DFT results

Pd$_{5}$Sn intermetallic, (110)-oriented film, ~9 Å slab cut parallel to {111} of the cubic parent structure, with Cu occupying the outermost Pd sites; HSE06; average DOS within approximately ±0.2 eV of the Fermi level: 0.263 states/eV per atom
MgCoGa$_{2}$ intermetallic (P2$_{1}$/c), (010) surface plane, 7.1 Å thin film; r2SCAN (remark: doubtful: the average over energy may be far from the value at the Fermi level itself, and can even change the other way); average DOS within approximately ±0.2 eV of the Fermi level: 0.586 states/eV per atom
FeCoGa intermetallic (I4mm), (100) surface plane, 7.1 Å thin film; HSE12s (remark: doubtful); work function: 3.62 eV
PdAu$_{17}$In$_{9}$ intermetallic (I4mm); BEEF-vdW; average DOS within approximately ±0.4 eV of the Fermi level: 0.325 states/eV per atom
thortveitite-type manganese(II) pyroarsenate (110) surface, 10.4 Å thin film; PBEsol (remark: not the ground state); specific surface energy: 0.42 J m⁻²
CaLaCuGa intermetallic (F$\bar{4}$3m), (110) surface plane, 12.8 Å thin film; HSE06; work function: 3.09 eV
yttrium copper oxide (YCu$_{2}$O$_{4}$) (C2/c), As substitutional on O (As$_\text{O}$), on 1 of 16 sublattice sites; r2SCAN; largest single-site spin moment (m$_{max}$): 0.621 μB
ScZrPd$_{4}$Ga$_{2}$ intermetallic (P$\bar{6}$m2), neutral missing Zr atom (V$_\text{Zr}$), 32-atom cell, chemical potentials of the pure elements; HSE06 (remark: doubtful: it includes the strain energy of another functional's geometry); formation energy E$_{f}$: 3.57 eV
ZrHg intermetallic (P4/mmm), Hf substitutional on Zr (Hf$_\text{Zr}$), on 1 of 16 sublattice sites; PBEsol; ΔE$_{sub}$: 0.27 eV
cesium manganese bismuth chloride (CsMnBiCl$_{6}$) (P312), (11$\bar{2}$0) surface plane, 3.4 Å thin film; r2SCAN; valence band maximum below the vacuum level: 6.09 eV
Cd3Zn2Se5 (Cm); HSE06; atomic volume: 26.5 A^3/atom
Nb$_{6}$PtAl intermetallic (Pm$\bar{3}$); PBEsol; average DOS within approximately ±0.4 eV of the Fermi level: 1.158 states/eV per atom